Compound	Symmetry	Functional	Vibrationally corrected r²SCAN volume at room temperature [Å^3/atom]
orthorhombic Pt2W	Immm	r2SCAN, at 300 K with vibrations	15.28
orthorhombic Ge2SiO6	Ibam	r2SCAN, at 300 K with vibrations	15.13
monoclinic InNa3O3	P21/c	r2SCAN, at 300 K with vibrations	15.29
tetragonal InZrIr2	I4/mmm	r2SCAN, at 300 K with vibrations	17.22